Computed values

Crystal, Symmetry, Case, Theory, Average nearest-neighbour interatomic distance [Å], Height difference between the highest and lowest nuclei in the film [Å], Shortest interatomic contact [Å]
L11 CoPt, -, "(10-10) surface plane, 6.2 Å slab", PBEsol, 2.470, 4.979, 2.384
MgSnCTe, No. 160, "(11-20) surface plane, 3.9 Å slab", PBE, 2.249, 3.036, 2.043